Calculated properties

r2SCAN+rVV10 run on Fr5CuO2Se (space group P4/mmm) finished: hole mass (in the ab plane) = 1.7 m_e